First-principles data

crystal  method  remark  ΔE_hop, second easiest direction [eV]
single H atom adsorbed on the bare (1̄11) surface of monoclinic ZrO₂  GGA-PBEsol  the same calculation in r2SCAN+rVV10 missed its lab check on barriers; it may desorb before it hops; the saddle lies beneath the surface  1.785
a single S adatom on bare GaN(10-10)  rev-vdW-DF2  the same calculation in r2SCAN+rVV10 missed its lab check on barriers; the program warned about an electronic state; assumes that the spin changes freely along the path  1.663